bare (010) β-Ga$_2$O$_3$, surface Ga atom (bonded to 3 O, and to 2 F of the adsorbate; 0.1 Å above the adsorbate-free surface's top heavy atom) beside reacted MoF6 (split into F4Mo (on Ga and O) and 2 × F (on Ga)), surface coverage 0.73 nm⁻² by PBEsol ΔSCF on r2SCAN+rVV10 geometries (remark: its lab check passed, but had no case like this; the surface is metastable, as it has a lower form; other products may be lower) => ΔBE(Ga 2p3/2) vs. the substrate peak 0.91 eV